Computed values

With r2SCAN meta-GGA, we obtain for Cu$_2$ZnGeTe$_4$ (space group I$\bar{4}$2m, No. 121) a minimum optical phonon frequency ω$_{min}$ at the Γ point (imaginary modes negative) of 55.31 cm⁻¹.
With r2SCAN meta-GGA, we obtain for Mg$_2$AgInSe$_4$ (space group I$\bar{4}$2m, No. 121) (at 1 GPa) a calculated minimum direct energy gap of 1.755 eV.
With DFT (PBEsol), we obtain for SrHfNb$_2$O$_8$ (space group P$\bar{3}$m1, No. 164) (on the lattice of SrHfV2O8) (remark: without LO-TO splitting) a highest-frequency Γ mode without LO–TO splitting of 1025 cm⁻¹.
With optB88-vdW, we obtain for rhombohedral Cl<sub>6</sub>In<sub>2</sub>LaNa (space group R3) a formation enthalpy of -2.08 eV atom⁻¹.
Calculations on In$_4$GaAs$_4$Sb (space group I$\bar{4}$m2, No. 119) (+1.5% biaxial strain in the (001) plane) with PET-OMAD-S (machine-learned potential) yield a minimum optical phonon frequency ω$_{min}$ at the Γ point (imaginary modes negative) of 38.00 cm⁻¹.
With PET-OMAD-S (machine-learned potential), we obtain for Al$_2$Ga$_2$PAs$_3$ (space group Pmm2, No. 25) a minimum optical phonon frequency ω$_{min}$ at the Γ point (imaginary modes negative) of 63.16 cm⁻¹.
With r2SCAN meta-GGA, we obtain for TiNiGa (space group P$\bar{6}$2m, No. 189) (+1% biaxial strain in the (10-10) plane, other dimensions held) an avg. NN distance r$_{NN}$ of 2.497 angstrom, a smallest first-neighbour distance of gallium of 2.421 angstrom and a distance from gallium to the furthest atom in its first coordination sphere of 2.499 angstrom.
Calculations on Co$_2$P$_2$SeS (space group P2$_1$, No. 4) with PET-OMat-S+D3(BJ) (machine-learned potential) yield a mean atomic volume of 13.4 Å3/atom.
With GAM, we obtain for CdHgSTe (space group Pmm2, No. 25) a formation enthalpy of -0.24 eV atom⁻¹.
With r2SCAN meta-GGA, we obtain for 1T-PtTe$_2$ (-2.4% biaxial strain in the (0001) plane) (remark: doubtful) a mean Fermi velocity ⟨v$_F$⟩ of 4.483 10⁵ m/s and an average of the two in-plane principal stresses (tension taken as positive) of -3.053 GPa.
With PET-OMAD-S (machine-learned potential), we obtain for Zr$_2$CoNi (space group P2$_1$/m, No. 11) (at 12 GPa) a mean atomic volume of 14.8 Å3/atom.
With r2SCAN meta-GGA, we obtain for NbVWSi$_6$ (space group Fmm2, No. 42) a mean atomic volume of 13.6 Å3/atom.
Calculations on Li$_7$TaO$_6$ (space group R3, No. 146) with r2SCAN meta-GGA yield a length of lattice vector a of 5.516 angstrom, a length of lattice vector c of 14.57 angstrom, a crystallographic density D$_x$ of 4.222 g/cm³ and an avg. NN distance r$_{NN}$ of 1.916 angstrom.
With DFT (PBEsol), we obtain for Y$_2$BiO$_2$ (space group I4/mmm, No. 139) a crystallographic density D$_x$ of 7.078 g/cm³, an avg. NN distance r$_{NN}$ of 2.471 angstrom, a length of lattice vector a of 3.837 angstrom and an average distance from the Y site to its 4 nearest neighbors of 2.209 angstrom. When it is measured, a = 3.873, c = 13.278 Å (ThCr2Si2 type, polycrystal, nominal O content x = 2.0, excess interstitial O, powder XRD Rietveld).
Calculations on Ba$_2$ScO$_3$ (space group Immm, No. 71) (+0.75% uniaxial strain along [001]) with HSE06 hybrid DFT yield a minimum optical phonon frequency ω$_{min}$ at the Γ point (imaginary modes negative) of 80.41 cm⁻¹.
Calculations on Sr2SnPbSi (space group Pm) (+1.2% biaxial strain in the (010) plane) with WC yield a calculated electronic band gap of 0.00 eV.
Calculations on A15 V3Pt (space group Pm-3n) (-1.5% uniaxial strain along [110]) with DFT (PBEsol) yield a minimum optical phonon frequency ω$_{min}$ at the Γ point (imaginary modes negative) of 90.21 cm⁻¹.
Calculations on Zn$_3$AgCu$_2$ (space group P4/mmm, No. 123) with HISS+SOC (remark: doubtful: it relaxed to a cell whose proportions differ from the given one's by over 8%) yield a mean atomic volume of 13.9 Å3/atom.
With HSE06 hybrid DFT, we obtain for Pb2Sn2SeTe3 (space group R3m) a mean atomic volume of 32.1 Å3/atom.
With DFT (PBEsol), we obtain for TiHf$_3$B$_4$ (space group Pmm2, No. 25) (remark: without LO-TO splitting) a highest-frequency Γ mode without LO–TO splitting of 679 cm⁻¹.
Calculations on BaLi$_3$ (space group Pmmm, No. 47) with PBEsol+D3(BJ) yield a density of states N(E) averaged over approximately E$_F$ ± 0.2 eV of 0.713 states/eV per atom and a mean Fermi velocity ⟨v$_F$⟩ of 3.979 10⁵ m/s.
With DFT (PBEsol), we obtain for Sr$_3$W$_2$O$_9$ (space group R$\bar{3}$m, No. 166) an elastic stiffness c44 of 51.63 GPa, an ω$_{max}$(Γ) of the simulation cell of 888.3 cm⁻¹, a Poisson's ratio from the Hill-averaged bulk and shear moduli of 0.272, an aggregate compressional wave velocity V$_P$ of 5.377 km/s, an aggregate shear-wave velocity V$_S$ of 3.011 km/s and a Θ$_D$ (elastic) of 428.3 K.
With DFT (PBEsol), we obtain for Ni$_6$Ge$_2$Si (space group P$\bar{6}$2m, No. 189) (-2% biaxial strain in the (0001) plane) a phonon-limited basal-plane resistivity at 300 K of 21.93 μΩ·cm, a c-axis ρ$_e$-ph at 300 K of 15.27 μΩ·cm, an electron-phonon coupling strength λ of 0.243 and an electronic mean free path ℓ at 300 K of 9.397 nm.
Calculations on CdZn$_3$Se$_3$Te (space group R3m, No. 160) with PBEsol+U yield a calculated minimum direct energy gap of 1.068 eV.